Simulation summary

Formula & Method & Remark & Result \\
\hline
P42/mnm MgF2(110) on Fd-3m Ge(100), fit 2 & r2SCAN+rVV10 & - & W$_{sep}$ 0.585 J m⁻²; closest atomic contact across the interface 2.07 Å; interfacial dipole shift 0.115 eV \\
film of cubic NaCl(100) on cubic SnTe(100) & r2SCAN+rVV10 & - & W$_{sep}$ 0.242 J m⁻²; closest atomic contact across the interface 3.42 Å; interfacial dipole shift -0.0425 eV \\
film of cubic TiN(100) on monoclinic Lu$_{2}$SiO$_{5}$(20$\bar{1}$) & r2SCAN+rVV10 & this method failed a lab check: work of separation & W$_{sep}$ 1.28 J m⁻² \\
Mo(110)/TiN(001) stack & r2SCAN+rVV10 & - & W$_{sep}$ 2.71 J m⁻²; metal–substrate work of adhesion W$_{a}$ (not exceeding 2σ_metal) 2.71 J m⁻²; equilibrium wetting angle θ$_{eq}$ 101 degrees; separation between the metal and substrate slabs 2.31 Å \\
film of Mn5Si3-type Y$_{5}$Si$_{3}$(10$\bar{1}$0) on H-phase Ti$_{2}$AlN(0001) & r2SCAN+rVV10 & - & W$_{sep}$ 3.61 J m⁻²; closest atomic contact across the interface 2.53 Å; work function of the film minus that of the substrate -0.534 eV \\
film of orthorhombic MoO$_{3}$(100) on tetragonal Ga$_{2}$AsP(100) [zincblende (110)] & r2SCAN+rVV10 & - & W$_{sep}$ 0.483 J m⁻²; closest atomic contact across the interface 1.98 Å; interfacial dipole shift 1.15 eV \\
film of hexagonal InN(10$\bar{1}$0) on rhombohedral NaErS$_{2}$(0001) & r2SCAN+rVV10 & - & W$_{sep}$ 0.868 J m⁻²; closest atomic contact across the interface 2.42 Å; interfacial dipole shift 2.43 eV \\
P-3m1 Ti2O(0001) on F-43m BN(110) & r2SCAN+rVV10 & this method failed a lab check: work of separation & W$_{sep}$ 3.89 J m⁻² \\